Simulation summary

| Crystal | System | Functional | Remark | Result |
|---|---|---|---|---|
| amorphous-phase InGaZnO<sub>4</sub> | In atom (bonded to 6 O; to 5 O without the defect; 3.92 Å from the defect) at an O vacancy (charge +2; the missing O was bonded to 1 In and 3 Zn; nearest metals Zn at 2.0 Å, In at 2.2 Å, Zn at 2.4 Å, Zn at 2.7 Å and Zn at 3.3 Å) | HSE06 on r2SCAN geometries | such values missed their lab check, which had only other elements; a learned potential made the glass; includes a lasting rearrangement of the glass | ¹¹⁵In quadrupole coupling C_Q (eQV_zz/h) 231 MHz |
| α-cristobalite SiO2(101) with 4.9 single silanols per nm² | C atom (bonded to 3 H and C; one of 3 alike) of intact adsorbed Y(MeCp)3, coverage 0.61 per nm² | r2SCAN+rVV10 | - | bond length d(C-H) 1.09 angstrom; d(C–C) 1.50 angstrom; vertical offset Δz from the highest non-H atom of the pre-adsorption surface 5.8 angstrom |